First-principles data

Formula; Symmetry; System; Theory; Remark; Result
gas-phase reaction Ti(OMe)4 + NH3 → Ti(NH2)(OMe)3 + MeOH; -; -; transition-state theory on ωB97M(2)//PBE0-D3(BJ); "not checked against measurements; the saddle lies below the separated products; the barrier from the reactants' complex may be much higher"; "log10 of the rate per molecule in s⁻¹ under 100 Pa of the co-reactant (200 °C) -4.1; log10 of the rate per molecule in s⁻¹ under 100 Pa of the co-reactant (300 °C) -2.9; log10 of the rate per molecule in s⁻¹ under 100 Pa of the co-reactant (400 °C) -2.1"
HCN* → CH* + N* on the Si-terminated CoSi2(111) surface; -; -; harmonic transition-state theory on rev-vdW-DF2; this method missed its lab check on barriers; "log10 of the forward rate constant in s⁻¹ (200 °C) -8.1; log10 of the forward rate constant in s⁻¹ (300 °C) -4.4; log10 of the forward rate constant in s⁻¹ (400 °C) -1.7; log10 of the reaction probability per collision from the gas (300 °C) -10.0"
native oxide of tungsten, modeled as amorphous WO3 with 4.1 OH per nm²; -; "reaction O-H* + Ru(tmm)(CO)3 → O-Ru(CO)3(tmm·H)* (Ru(tmm)(CO)3 = tricarbonyl(trimethylenemethane)ruthenium) at a full inhibitor layer of (dimethylamino)trimethylsilane (bound by SiMe3(NMe2) + H* → SiC3H9* + C2H7N; 2.7 per nm²), 1.46 nm² of surface per supercell"; ωB97M-V//r²SCAN+rVV10; "not checked against measurements; one patch of a glass that a learned potential made"; reaction energy (from the separated reactants to the adsorbed products) 1.98 eV
gas-phase reaction Zr(nBu)Cl3 → ZrHCl3 + C4H8; -; C4H8: 1-butene; transition-state theory on CCSD(T)//PBE0-D3(BJ); "not checked against measurements; the saddle lies below the separated products"; "log10 of the high-pressure rate constant in s⁻¹ (200 °C) 0.4; log10 of the high-pressure rate constant in s⁻¹ (300 °C) 2.6; log10 of the high-pressure rate constant in s⁻¹ (400 °C) 4.1"
c-In2O3; -; Al_{In}, 1 × 10²⁰ cm⁻³ defects in the +2 charge state on S6 indium sites, relaxation time approximation at 300 K, excluding phonon scattering by free carriers; PBEsol (partly with r²SCAN force constants) + T-matrix and Boltzmann transport; "the same calculation in r2SCAN missed its lab check on dopants that give free carriers; the defect's scattering is probably a little low; rough, as an atom is too loosely held to be harmonic"; "phonon frequency (below which 50% of the heat is carried) 1.2 THz; phonon mean free path (below which 50% of the heat is carried) 170 nm"
surface reaction SiClF3* → SiClF2* + F* on the Si-terminated IrSi(011) surface (axes b < a < c); -; -; RPBE//rev-vdW-DF2; the reactant is unbound in this method, so this means little; activation barrier from the adsorbed reactant 1.01 eV
RuCp2 adsorbed on chlorinated rutile TiO2(110), with 2.6 terminal Cl and 2.6 bridging Cl per nm²; -; coverage 0.87 per nm², intact; RPBE-D3//r²SCAN+rVV10; "not checked against measurements; the gap nearly closes, so it's sensitive to the cell and method; depends on the slab's thickness"; adsorption energy (negative if bound) -0.83 eV
0.5 ML O/Mo(110) in the (2×1) phase with O in threefold hollows; -; reaction MeOH → OMe* + H* (dissociative adsorption), slab model with a 1.12 nm² lateral cell; RPBE//r²SCAN+rVV10; not checked against measurements; "adsorption energy before reaction (negative if bound) -0.07 eV; reaction energy (from the separated reactants to the product) -0.01 eV; reaction energy (from the separated reactants to the product, at the best site found) -0.93 eV"
orthorhombic YSi; Cmcm; Y_{i}; RPBE + transition-state theory with r²SCAN vibrations; the same calculation in r2SCAN missed its lab check on diffusion in compounds; log10 of the defect's own diffusion coefficient in cm²/s at 300 °C (along a) -7.2
Si dangling bond back-bonded to three C atoms near the interface of SiO2 on the polar faces of 4H-SiC (model 3); -; 4H-SiC(0001) Si-face/SiO2, interface no. 1, 0.7 Å on the semiconductor side; HSE06 hybrid DFT; "one site in one model; this method failed its lab check"; "vertical level above valence band of 4H-SiC (charge +1 to 0) 2.28 eV; relaxation energy after the vertical transition (charge +1 to 0) 0.74 eV; vertical level above valence band of 4H-SiC (charge 0 to +1) 0.58 eV; relaxation energy after the vertical transition (charge 0 to +1) 0.96 eV; mass-weighted displacement ΔQ between the charge states (+1/0) 1.9 amu^½ Å"
triclinic ordered Hf0.5Zr0.5O2; P-1; Si_{i}, alloy with an ordered atomic arrangement; r²SCAN with HSE06 band edges; "a lower state may be missing; the host's gap may be too narrow"; "transition level above valence band (+2/0) 4.22 eV; transition level below conduction band (+2/0) 1.16 eV"
SiBrN(CH3)2(ads) → SiN(CH3)2(ads) + Br(ads) on Si-terminated C54-phase TiSi2(111); -; -; harmonic transition-state theory on rev-vdW-DF2; this method missed its lab check on barriers; "log10 of the forward rate constant in s⁻¹ (200 °C) 8.5; log10 of the forward rate constant in s⁻¹ (300 °C) 9.4; log10 of the forward rate constant in s⁻¹ (400 °C) 10.0; log10 of the backward rate constant in s⁻¹ (300 °C, per site at unit coverages) 10.0"
the reaction Si2Cl6* → SiCl2SiCl3* + Cl* on Si-terminated TiSi(210) (axes b < c < a); -; -; rev-vdW-DF2; not checked against measurements; reaction energy (each species adsorbed separately) -1.82 eV
O2 adsorbed on a bare In0.5Ga0.5As(110) slab; -; associative (non-dissociative) adsorption at 0.69 nm⁻²; r²SCAN+rVV10; "this method missed its lab check; the alloy is an ordered stand-in; a bond of the surface opens"; adsorption energy (negative if bound) -1.07 eV
4H-SiC; -; Mg_{Si}, 4H polytype, charge 0, spin 1, on the quasi-cubic site of Si, about Cs symmetry, nucleus: Mg with 4 C at 2.06 to 2.15 Å, part of the defect, 2.15 Å from the atom with the most spin; HSE06 hybrid DFT; -; "quadrupole coupling eQVzz/h of ²⁵Mg -14.6 MHz; field-gradient asymmetry η 0.23; net spin on the atom (in its Voronoi cell) 0.098 electrons; net s spin on the atom (in its PAW sphere) -0.007 electrons; net p spin on the atom (in its PAW sphere) 0.035 electrons; net d spin on the atom (in its PAW sphere) 0.013 electrons"
wurtzite AlN; P63mc; Ge on Al's site, charge +1, no free-carrier scattering, 1e20 defects/cm³, averaged over directions; r²SCAN + T-matrix and Boltzmann transport; this method missed its lab check on dopants that give free carriers; lattice thermal conductivity at 300 K (with only the defect's mass change) 188 W/(m K)
ionization equilibrium [Fe(C2O4)(H2O)4]⁺ ⇌ H⁺ + [Fe(C2O4)(OH)(H2O)3] in aqueous media; -; ligand, in any protonation state: oxalate; ωB97M-V/SMD//B3LYP-D4 with no outer waters and a literature proton hydration energy; "this method missed its lab check; the method's mean absolute error on like measurements is 4.1 log units"; "pKa at 25 °C -2.1; standard Gibbs energy of reaction at 25 °C -12.2 kJ/mol"
amorphous Al2SiO5; -; reaction Si-O + NH3 → Si-NH2 + H-O of one molecule with one Si-O bond, at one 1.61 Å bond picked as typical, with the attacked Si bonded to 4 O, and the leaving O to 1 Si and 1 Al at an angle of 150° to the bond; transition-state theory on r²SCAN+rVV10; "not checked against measurements; a learned potential made the glass; other bonds change too; the search is unsure in glasses with a metal; the highest of 2 saddles; includes the molecule's move from another atom, where it may react more easily; the attacked bond doesn't fully break; a higher saddle may lie on the way; no tunnelling or back reaction"; "log10 of the rate constant in s⁻¹ (once the molecule is beside the bond, 400 °C) 5.7; log10 of the rate constant in s⁻¹ (once the molecule is beside the bond, 900 °C) 8.9"
substitutional Hf at a lattice site 2.2 Å below the stepped Ir(211) surface; -; -; rev-vdW-DF2; this method missed its lab check on pure metals; "substitution energy (Hf taken from solid Hf, Ir returned to solid Ir) -2.84 eV; segregation energy (from the like site 4.6 Å deep, negative if this site is favored) -0.57 eV"
one Fe atom on a perfect, vacancy-free 1H-WS2 ML sheet (freestanding); -; adsorbed state, 81-atom supercell of the sheet; r²SCAN+rVV10; -; "highest filled level relative to the vacuum (on the atom's side) -4.78 eV; lowest empty level relative to the vacuum (on the atom's side) -3.75 eV"
bare Ge(100) in the p(2×2) buckled-dimer reconstruction; -; B2H6 adsorbed, 1.28 nm² of surface per supercell; transition-state theory on optB88-vdW//r²SCAN+rVV10; not checked against measurements; "Arrhenius activation energy of molecular desorption (250 °C) 0.30 eV; log10 of the rate constant of molecular desorption in s⁻¹ (150 °C) 11.2; log10 of the rate constant of molecular desorption in s⁻¹ (250 °C) 11.9; log10 of the rate constant of molecular desorption in s⁻¹ (350 °C) 12.3; log10 of the rate constant of molecular desorption in s⁻¹ (450 °C) 12.6"
polar orthorhombic (Pca21) HfO2 with Mg on 3.12% of the cation sites and compensating vacancies on 1.56% of the O sites; -; (001) film, -3% biaxial strain, Hf31MgO63 SQS cell, single domain, axis 1 = long axis, axis 3 ∥ P (fluorite reference); r²SCAN+rVV10; not checked against measurements; piezoelectric constant d33,f of a clamped film (along its normal) -0.65 pm/V
clean Ag(111) single-crystal surface; -; ordered monolayer of the carboxylic acid C19H38O2 (R-COOH → RCOO* + ½ H2, R = octadecyl), 1-molecule cell, 4.63 molecules/nm²; optB88-vdW on rev-vdW-DF2 geometries; "this kind of calculation missed its lab check; such changes were mostly too negative; noisy by about 0.05 eV"; change in work function on coating -0.45 eV
polar orthorhombic (Pca21) HfO2 with Nd on 12.5% of the cation sites and compensating vacancies on 3.12% of the O sites; -; stress-free, one quasi-random Hf28Nd4O62 cell; HSE06 hybrid DFT; "not checked against measurements; the polar phase is strongly distorted"; mean optical permittivity 4.34
vacant O site near the boundary between Al2O3 and Al0.25Ga0.75N(0001); -; 0.8 Å into the amorphous Al2O3 from interface 1, the Ga face, (0001), of Al0.25Ga0.75N against Al2O3, total charge 0, reaction: the O vacancy + H2 → 2 H on its cations; HSE06 + transition-state theory with a kT/h prefactor; "one path at one site in one model; an end point may not be fully relaxed; more than one step, with one saddle converged; not checked against measurements"; "log10 of the zero-point-corrected forward rate per second (at 125 °C) 6.0; log10 of the zero-point-corrected forward rate per second (at 400 °C) 9.1"
solid ZnO; P63mc; etch reaction ZnO(s) + 2 HCl(g) + 2 NMe3(g) → ZnCl2(NMe3)2(g) + H2O(g); r²SCAN+rVV10; -; overall reaction energy per atom removed -2.11 eV
α-quartz SiO2; P3221; O_{i}, charge +1, spin 1/2, about C1 symmetry, nucleus: O with 1 O at 1.31 Å and 1 Si at 1.77 Å, part of the defect, 1.31 Å from the atom with the most spin; HSE06 hybrid DFT; -; net p spin on the atom (in its PAW sphere) 0.398 electrons
sapphire (Al2O3); -; C_{Al}–V_{O} complex, charge 0, spin 1/2, about C1 symmetry, nucleus: Al with 6 O at 1.81 to 2.03 Å, 2.4 Å from the atom with the most spin; DD-PBE0 on HSE06 geometries; "this charge is never the stable one; the isotropic part lacks core polarization"; "isotropic ²⁷Al hyperfine coupling a 18.1 MHz; axial ²⁷Al hyperfine coupling b (A∥ = a + 2b) 1.19 MHz"
amorphous In-Ga oxide (In:Ga = 2:1); -; "In atom (neighbours O at 2.06, 2.08, 2.14, 2.25 and 2.38 Å; nearest metal In at 3.19 Å; 2.09 Å from the defect) at an O vacancy (charge +1; the missing O was bonded to 4 In; nearest metals In at 2.1 Å, In at 2.1 Å, In at 2.4 Å, In at 2.4 Å and Ga at 3.8 Å)"; LAK on r²SCAN geometries; "a learned potential made the glass; it may ionize in a larger cell"; "net s spin on the atom (in its PAW sphere) 0.034 electrons; net p spin on the atom (in its PAW sphere) 0.038 electrons; net d spin on the atom (in its PAW sphere) 0.012 electrons"
the reaction cyclo[C(CH2CH3)(SiH)CHCHCHCH]* → (EtCp)* + SiH* on Ru/Si-terminated CsCl-type RuSi(110); -; -; r²SCAN+rVV10//rev-vdW-DF2; not checked against measurements; reaction energy (each species adsorbed separately) 0.25 eV
clean TiN(100) surface; -; "C atom (bonded to 3 C and Ru; one of 2 alike) of intact adsorbed tricarbonyl(2,3-dimethylbutadiene)ruthenium, areal coverage of 0.86 per square nanometer"; PBEsol ΔSCF on r²SCAN+rVV10 geometries; "its lab check passed, but had no case like this; a charge-transfer final state, so the main line may lie higher"; core-level C 1s binding energy (from the Fermi level, calibrated to one measured line) 285.48 eV
amorphous Ga2O3; -; "O atom (neighbours Ga at 1.85 Å (which has 3 O), Ga at 1.87 Å (5 O), Ga at 1.95 Å (5 O); 3.43 Å from the defect) at an O vacancy holding one H (charge 0; as H on metal; the missing O was bonded to 3 Ga; nearest metals Ga at 1.8 Å, Ga at 2.2 Å, Ga at 2.2 Å, Ga at 3.0 Å and Ga at 3.2 Å)"; r2SCAN meta-GGA; "not checked against measurements; a learned potential made the glass; this form is never the stable one in HSE06"; "isotropic ¹⁷O hyperfine coupling -48.2 MHz; principal ¹⁷O hyperfine value (smallest in size) -40.6 MHz; principal ¹⁷O hyperfine value (middle in size) -40.9 MHz; principal ¹⁷O hyperfine value (largest in size) -62.9 MHz"